Calculated properties

Q: What does HSE06 give for an N vacancy plus H close to the interface between Si3N4 and a polar face of Al0.25Ga0.75N (1.4 Å deep in a-Si3N4 on N-face Al0.25Ga0.75N (000-1), interface 2) (remark: one site in one model; a metastable level; this method missed its lab check)?
A: The (+1/0) charge transition level above the VBM of Al0.25Ga0.75N is 0.71 eV.